- tetragonal Br5GaRb4 (No. 79): DFT-r2SCAN effective mass of electrons 0.74 mₑ
- orthorhombic FeMnNb (No. 74): r2SCAN+SOC computed energy band gap 0.00 eV
- tetragonal Cu2RuSc3 (No. 123): PET-OMat-S (machine-learned potential) average volume per atom 17.0 Å³/atom
- trigonal AlRuW (No. 151): DFT-HSE06 mean density of states in a window of roughly ±0.2 eV centred on EF 0.389 states/eV per atom
- monoclinic Ge2I6Sr (No. 12): r2SCAN+rVV10 computed energy band gap 2.49 eV
- NaRa2O6Br (Fm-3m), -1.5% biaxial strain in the (001) plane, other dimensions held: DFT-r2SCAN E(ε) − E(0) 4.306 meV/atom, mean in-plane normal stress in the tension-positive convention -3.266 GPa
- rhombohedral NO3Tl (No. 160), in the KNO3 lattice: DFT-HSE06 computed energy band gap 3.92 eV
- trigonal Al3CuRh2 (No. 164): DFT-PBEsol ρλ figure of merit for c-axis transport 8.532 10⁻¹⁶ Ω m²
- tetragonal BaNiP2Rh (No. 119): DFT-PBEsol E_form -0.91 eV per atom
- 3R-NbS2 (R3m), -0.5% biaxial strain in the (0001) plane: HSE06+D3(BJ) mean density of states in a window of roughly ±0.2 eV centred on EF 0.681 states/eV per atom, average electron speed at the Fermi level 3.068 10⁵ m/s, E(ε) − E(0) 0.903 meV/atom, mean in-plane normal stress in the tension-positive convention -1.450 GPa
- orthorhombic C3Si5Sn2 (No. 44): DFT-PBEsol computed energy band gap 0.00 eV
- orthorhombic BaCa3O4 (No. 65): DFT-r2SCAN density 4.259 g/cm³, average nearest-neighbor distance ⟨dNN⟩ 2.450 Å, lattice parameter along the a axis 7.108 Å, lattice constant b 10.02 Å, cell length c 3.522 Å, mean O-site bond distance (CN = 6) 2.505 Å
- ZrNb2N3 (P-6m2): WC E_form -1.70 eV per atom
- α-SSn, -2.25% axial strain along [010] at fixed cross-section: DFT (LDA) (remark: doubtful: it relaxed to a cell whose proportions differ from the given one's by over 8%; without LO-TO splitting) highest phonon wavenumber at q = 0 (without LO–TO splitting) 271 cm-1
- monoclinic O11Sb2Ti4 (No. 12): DFT-HSE06 density 4.965 g/cm³, average nearest-neighbor distance ⟨dNN⟩ 1.892 Å, lattice parameter along the a axis 14.86 Å, lattice constant b 3.718 Å, cell length c 10.17 Å, interaxial angle β in the conventional cell 133.3 °
- tetragonal MgPRb (No. 129): PBEsol+D3 E_form -0.68 eV per atom
- monoclinic HfMoTaW (No. 6): DFT-PBEsol electron-phonon resistivity at 300 K 17.6 μΩ·cm
- cubic Mg2Si (No. 225), under uniaxial strain of -1% in the [111] direction: PET-OMat-S (machine-learned potential) E(ε) − E(0) 0.700 meV/atom, uniaxial stress σ (positive in tension) -1.034 GPa
- monoclinic MoPd10Ta (No. 12): DFT-r2SCAN mean Mo-site bond distance (CN = 12) 2.740 Å
- ZrPd2Ag (I4/mmm): DFT-PBEsol bulk modulus B0 172 GPa
- orthorhombic O4SnZr (No. 65): DFT-r2SCAN density 6.037 g/cm³, average nearest-neighbor distance ⟨dNN⟩ 2.077 Å, lattice parameter along the a axis 6.804 Å, lattice constant b 6.872 Å, cell length c 3.223 Å, shortest interatomic distance involving Sn 2.066 Å
- monoclinic Ca2MgTe3 (No. 9): DFT-r2SCAN lowest zone-center optical phonon frequency (negative if imaginary) 28.37 cm-1, direction-averaged optical dielectric constant 4.261, orientationally averaged refractive index in the long-wavelength limit 2.064
- rhombohedral BrCl2K (No. 166): vdW-DF-cx E_form -1.35 eV per atom
- Rb2TeCl4I2 (I4/m): DFT-PBEsol bulk modulus B0 9 GPa
- Hf2C (R-3m): DFT-PBEsol phonon-limited basal-plane resistivity at room temperature 20.76 μΩ·cm, c-axis electron-phonon resistivity at room temperature 32.30 μΩ·cm, electron-phonon interaction constant lambda 0.350, electronic mean free path ℓ at room temperature 6.455 nm
- rhombohedral InPbSb2 (No. 166): HISS (remark: without LO-TO splitting) highest phonon wavenumber at q = 0 (without LO–TO splitting) 108 cm-1
- B2NP (P-4m2): PET-OMAD-S (machine-learned potential) average volume per atom 8.7 Å³/atom
- Ca2AlSi3 (Imm2): HISS computed energy band gap 0.00 eV
- Mg2Hg4Se5S (Cm): PET-OMat-S (machine-learned potential) G_Hill 15.14 GPa, modulus of elasticity (Hill average) 40.73 GPa, ω_max(Γ) of the simulation cell 313.4 cm-1, mixing energy relative to MgHg2S3 and MgHg2Se3 in the Imm2 structure -3.113 meV/atom, Poisson's ratio (Hill) 0.345, polycrystalline P-wave velocity 3.221 km/s
- GaBAs2 (R3m), at 7.5 GPa: DFT-HSE06 computed direct gap Eg,dir 1.392 eV
- B19 TiPt (Pmma), +2% biaxial strain in the (001) plane: r2SCAN+SOC mean density of states in a window of roughly ±0.2 eV centred on EF 0.899 states/eV per atom, average electron speed at the Fermi level 3.323 10⁵ m/s, E(ε) − E(0) 14.84 meV/atom, mean in-plane normal stress in the tension-positive convention 7.197 GPa
- rhombohedral PtTi4 (No. 166): PET-MAD-S 1.6 (machine-learned potential) E_form -0.48 eV per atom